PBE+D3(BJ) run on AlCuAg2 [#123], P = 8 GPa finished: density of states within about 0.2 eV of the Fermi energy = 0.278 states/eV per atom, average band velocity magnitude at EF = 11.11 10⁵ m/s
RPBE run on monoclinic BaBiO3 [C2/m] finished: calculated Eg = 0.00 eV